Calculations on ScInSe2O8 (P-3m1) with MACE-MPA-0 (machine-learned potential) (remark: without LO-TO splitting) yield a highest-frequency Γ mode without LO–TO splitting of 911 1/cm.

With PET-OMat-S (machine-learned potential), we obtain for Ga3Al4BN8 (P3m1) (remark: without LO-TO splitting) a highest-frequency Γ mode without LO–TO splitting of 1073 1/cm.

With SevenNet-0 (machine-learned potential), we obtain for Co8RuIr (P3m1) (remark: without LO-TO splitting) a highest-frequency Γ mode without LO–TO splitting of 302 1/cm.

Calculations on InAl2N2Sb (Cm) with HSE06 (remark: without LO-TO splitting) yield a highest-frequency Γ mode without LO–TO splitting of 824 1/cm.